| crystal | symmetry | theory | result |
|---|---|---|---|
| CrRhAl2 | Fm-3m | r2SCAN | shortest Cr–Al bond length 2.61 Å; shortest Rh–Al bond length 2.61 Å |
| FeNi4Ru | P-1 | r2SCAN | n(Fe 3d) per atom summed over filled states 6.6; iron 3d band centre (filled states only, Fermi level at zero) -3.50 eV; n(Ni 3d) per atom summed over filled states 8.8; nickel 3d band centre (filled states only, Fermi level at zero) -2.30 eV; n(Ru 4d) per atom summed over filled states 7.4; ruthenium 4d band centre (filled states only, Fermi level at zero) -3.13 eV |